DFT results

Task: estimate the DD-RSH-CAM result for Mg on Dy's site in Dy2O3 in Ia-3 (on the 8a site with 6 O neighbours at a mean 2.28 Å).
Answer: Mg dopant offset from the lattice site at q = +3 0.49 Å

Task: estimate the hybrid DFT (HSE06) result for Mg on Si's site in Si2CN4 in Aea2 (remark: this charge state isn't settled).
Answer: Mg dopant offset from the lattice site at q = 0 0.38 Å